Computed values

| Crystal | Case | Theory | Remark | O K-edge XANES peak energy (peak 5 of 5) [eV] |
|---|---|---|---|---|
| amorphous In-Ga oxide (In:Ga = 3:1) | O atom (neighbours In at 2.17 Å (which has 5 O), In at 2.19 Å (5 O), In at 2.26 Å (4 O), In at 2.32 Å (5 O); 2.41 Å from the defect) at an O vacancy (charge 0; the missing O was bonded to 3 In; nearest metals In at 1.6 Å, In at 1.8 Å, In at 2.3 Å, Ga at 3.6 Å and In at 3.8 Å), 1 eV broadening, energy scale calibrated to ZnO's measured peak | LAK with a full core hole on r²SCAN geometries | such values missed their lab check; a learned potential made the glass | 545.6 |